Computed values

* Sr3ZnSb2O9 (P-3m1): r2SCANh calculated band gap 2.5 eV